A Zn atom (neighbours O at 1.94, 2.02, 2.05, 2.15 and 2.19 Å; nearest metal Ga at 2.75 Å) in amorphous InGaZnO4 generated with a cooling rate of 270 K/ps (defect-free quenched configuration #8) was studied in r²SCAN (remark: not checked against measurements; a learned potential made the glass), where its initial-state contribution to the Zn 1s binding energy shift from the average over Zn atoms in the defect-free film equals -0.31 eV.